Computed values

Formula, Symmetry, Method, Swelling on filling with Li [%], Mean voltage on filling with Li [V], Energy above rivals once filled with Li [meV per atom], Li atoms taken up per formula unit, Mean binding energy of Li in the voids [eV]
BeV2O6, "C2, #5", r2SCAN+U, 6.2, 2.68, 92, 1, 2.68